PtHf2N2I4 [C2/m] by r²SCAN, of the electrons alone => birefringence magnitude 0.589, refraction index 2.401
BiCaO2Br [Cmcm, #63] by HSE06, of the electrons alone, at long wavelengths => birefringence magnitude 0.139, refraction index 2.020
Re2Bi4O13 [P-1, #2] by r²SCAN, of the electrons alone, at long wavelengths => birefringence magnitude 0.086, refraction index 2.127
xenotime-type scandium orthophosphate by r²SCAN, of the electrons alone, at long wavelengths => birefringence magnitude 0.123, refraction index 1.885
bismuth orthoborate (BiBO3) [R-3c, #167] by HSE06, of the electrons alone, at long wavelengths => birefringence magnitude 0.073, refraction index 2.079
LaPS [Pnma, #62] by r²SCAN, of the electrons alone, at long wavelengths => birefringence magnitude 0.215, refraction index 3.053
AlNaSiO4 [Pca21, #29] by r²SCAN, of the electrons alone, at long wavelengths => birefringence magnitude 0.003, refraction index 1.528 [measured: AlNaSiO4 (carnegieite): size of the birefringence = 0.005 (at 589 nm); AlNaSiO4 (high carnegieite, cubic): refractive index = 1.51 (at 589 nm, high-temperature form)]
Tl2SeI2Br4 [I4/m, #87] by r²SCAN, of the electrons alone => birefringence magnitude 0.179, refraction index 2.541
Cs2CdSe2O6 [R-3m, #166] by HSE06, of the electrons alone, at long wavelengths => birefringence magnitude 0.121, refraction index 1.725
Al2NaRbSe4 [I422, #97] by r²SCAN, of the electrons alone, at long wavelengths => birefringence magnitude 0.179, refraction index 2.155
ScCuS2 [Pnma, #62] by r²SCAN, of the electrons alone, at long wavelengths => birefringence magnitude 0.221, refraction index 2.996
perovskite sodium magnesium trifluoride [Pnma, #62] by r²SCAN, of the electrons alone, at long wavelengths => birefringence magnitude 0.001, refraction index 1.380 [measured: size of the birefringence = 0.003 (neighborite, at 589 nm), refractive index = 1.364 (neighborite, at 589 nm, mean, nearly isotropic)]